We ran DFT-HSE06 on SrAg2PbS4 in I-42m (+1.5% uniaxial strain along [100]) and found that its calculated band gap is 0.0 eV. When Si5C3 in R3m (uniaxial [0001] strain of -1%) is calculated with non-SCC DFTB (tight binding) (remark: doubtful: it relaxed to a cell whose proportions differ from the given one's by over 8%), the lowest optical phonon at the zone centre (negative if imaginary) is 117.8 cm⁻¹. When MgZn2Te3 in Cmc21 is calculated with DFT-HSE06 (remark: without LO-TO splitting), the top optical phonon is 249 cm-1. We ran DFT-r2SCAN on CsMg4PAs2 in P4/mmm and found that its volume is 26 Å³/atom. We ran BEEF-vdW on CsRhTe2 in R-3m and found that its calculated band gap is 0.6 eV. When Hf2Co in I4/mcm is calculated with PET-OMat-S (machine-learned potential) (remark: without LO-TO splitting), the top optical phonon is 205 cm-1. When NaAgCdGeO4 in I-4 is calculated with DFT-r2SCAN, the lowest optical phonon at the zone centre (negative if imaginary) is 46.43 cm⁻¹. We ran MACE-MPA-0 (machine-learned potential) on Nb4Ni4Si3Ge in I4mm and found that its shear modulus (Hill average) is 89.96 GPa, its Young's modulus (Hill average) is 234.8 GPa, its highest zone-centre vibration of the computed cell is 402.4 cm⁻¹, its energy of mixing from NbNiSi and NbNiGe in the P4/nmm structure is 1.944 meV/atom, its Poisson's ratio (Hill average) is 0.305 and its longitudinal speed of sound in a polycrystal is 6.511 km/s.